r2SCAN meta-GGA gives interstitial F in BN [F-43m] (charge +1) a nearest-neighbor F–N distance of 1.37 angstrom, a k_stretch(F–N) for the nearest N of 25.7 eV/Å², a nearest-neighbor F–B distance of 1.38 angstrom, a k_stretch(F–B) for the nearest B of 21.0 eV/Å², a separation of fluorine from its 2nd nearest neighbouring nitrogen atom of 1.91 angstrom and a bond-stretching force constant between fluorine and its 2nd closest nitrogen atom of 17.1 eV/Å².